Simulation summary

Calculations on [AsO(C2H4NO2)2(OH)2]⁻ in aqueous solution (trigonal bipyramidal, singlet, ligand bound by 2 amine N; ligand, in any protonation state: glycinate) with ωB97M-V/SMD//B3LYP-D4 with no outer waters yield a lowest As–N(amino) Wiberg bond order of 0.44, a largest As–N(amine) Wiberg bond index of the ligand of 0.45, an As–O(oxo) Wiberg bond order of 1.12 and an As–OH Wiberg bond index of 0.79.